When Ga₂Al₂SiGeO₁₀ (space group P1) is calculated with DFT (PBE), the volume is 12 Å³ per atom.
We ran DFT (PBE) on the (112̄0) WMoN₂ surface (space group P3m1) (7.3 Å slab) and found that its density of states within about 0.2 eV of the Fermi level is 0.462 states/eV per atom.